DFT results

monoclinic ZrO2, Cl_O-C_O, charge -2, spin 1/2, on the O site with 4 Zr at a mean 2.21 Å and the O site with 3 Zr at a mean 2.09 Å, about C1 symmetry, nucleus: Zr with 6 O at 2.11 to 2.28 Å and 1 Cl at 2.41 Å, with the most spin / HSE06 (remark: hardly checked against measurements for such a metal; much of the isotropic part may be the PAW potential's error; the isotropic part is numerically unsure by about 3 MHz; the orbital term is left out, and may be large; the isotropic part lacks core polarization) / ⁹¹Zr isotropic hyperfine coupling constant 59.6 MHz